When one impact of a neutral 5 eV Cl atom on Si(100)-(2×1) with F-saturated dimers (1 F on each dimer Si) (incident along the normal, aimed at a point 0.1 Å from the highest Si atom, on a line that passes 0.59 Å from F 1.5 Å above the top and 0.10 Å from Si at the top, slab at 0 K, at the moment of the greatest force on the projectile) is calculated with r²SCAN molecular dynamics (remark: one trajectory, not a mean), the force on the projectile is 7.6 eV/Å, the distance from the projectile to the nearest F atom is 1.79 Å, the depth of the projectile (below the host's highest atom, negative above it) is -3.01 Å and the kinetic energy of the projectile is 2.37 eV.
We ran r²SCAN molecular dynamics on one impact of a neutral 50 eV Ar atom on bare Mo(110) (incident along the normal, aimed at a point 0.1 Å from the highest Mo atom, on a line that passes 0.10 Å from Mo at the top and 1.47 Å from Mo 2.1 Å below the top, slab at 0 K, at the moment of the greatest force on the projectile) (remark: one trajectory, not a mean) and found that its force on the projectile is 131.6 eV/Å, its distance from the projectile to the nearest Mo atom is 1.34 Å, its depth of the projectile (below the host's highest atom, negative above it) is -1.21 Å and its kinetic energy of the projectile is 1.93 eV.
When one impact of a neutral 15 eV Ar atom on chlorinated m-HfO₂(-111) with 2.3 on-top Cl and 6.9 bridge-site Cl per nm² (incident along the normal, aimed at a point 0.1 Å from the middle of the widest gap between the top atoms, on a line that passes 0.14 Å from O 0.6 Å below the top and 1.89 Å from Hf 0.1 Å below the top, slab at 0 K, at the moment of the greatest force on the projectile) is calculated with r²SCAN molecular dynamics (remark: one trajectory, not a mean), the force on the projectile is 12.6 eV/Å, the distance from the projectile to the nearest O atom is 1.97 Å and the depth of the projectile (below the host's highest atom, negative above it) is -1.08 Å.
We ran r²SCAN molecular dynamics on one impact of a neutral 25 eV O atom on amorphous SiO2 with 1.4 free OH per nm² (incident along the normal, aimed at a point 0.1 Å from the highest Si atom, on a line that passes 1.28 Å from O at the top and 1.96 Å from H 0.1 Å above the top, slab at 0 K, at the moment of the greatest force on the projectile) (remark: one trajectory, not a mean; a learned potential made the glass) and found that its force on the projectile is 83.2 eV/Å, its distance from the projectile to the nearest Si atom is 1.12 Å and its depth of the projectile (below the host's highest atom, negative above it) is -0.09 Å.
We ran r²SCAN molecular dynamics on one impact of a neutral 25 eV Ar atom on clean Ru(0001) surface (incident along the normal, on a line that passes 0.77 Å from Ru at the top and 1.30 Å from Ru 2.0 Å below the top, slab at 0 K, at the moment of the greatest force on the projectile) (remark: one trajectory, not a mean) and found that its force on the projectile is 55.1 eV/Å, its distance from the projectile to the nearest Ru atom is 1.54 Å, its depth of the projectile (below the host's highest atom, negative above it) is -1.22 Å and its kinetic energy of the projectile is 6.86 eV.
We ran r²SCAN molecular dynamics on one impact of a neutral 25 eV C atom on monolayer MoS₂ (incident along the normal, on a line that passes 1.44 Å from S at the top and 1.89 Å from S at the top, slab at 0 K, at the moment of the greatest force on the projectile) (remark: one trajectory, not a mean) and found that its force on the projectile is 16.6 eV/Å, its distance from the projectile to the nearest Mo atom is 1.59 Å, its depth of the projectile (below the host's highest atom, negative above it) is 1.13 Å and its kinetic energy of the projectile is 22.25 eV.